First-principles data

CO on GaN(10-10) with each top-layer Ga capped by one F and each top-layer N by one H, 1.01 intact molecules per nm² | HSE06-D3//r2SCAN+rVV10 (remark: not checked against measurements) | E_slab+ads − E_slab − E_ads,free: -0.29 eV
protolytic cleavage of a ligand from RuF5 by HN(CH3)2 yielding Ru(N(CH3)2)F4 and HF in the gas phase | ωB97X-D3(BJ) (remark: spin-contaminated) | activation entropy ΔS‡ at 298 K and 1 bar for the doublet pathway from isolated reactants: -178.2 J/(mol K) | change in zero-point energy on going from the free reactants to the doublet transition state: -7.4 kJ/mol
[Mn(C4H3O6)(H2O)3]⁻(aq), octahedral, sextet, ligand bound by 1 alcohol O and 2 carboxyl O, protonated at alcohol O; ligand, in any protonation state: L-tartrate | ωB97M-V/SMD//B3LYP-D4 with no outer waters | Mn–O(ligand alcohol) Wiberg bond index: 0.27 | Wiberg index of the manganese–carboxyl oxygen bond: 0.16 | Wiberg bond index (WBI) of the Mn–water bond: 0.13
SiH3CH3/Si-terminated TaSi2(10-12) with an I precoverage of 6.5 nm⁻², periodic surface cell of 1.53 square nanometres | rev-vdW-DF2 (remark: the surface itself rearranges; an adsorbed state may be short-lived) | Bader net charge Q_ads: -0.02 e | ΔΦ_ads: 0.01 eV | harmonic ν_max of the adsorbate: 3023 cm-1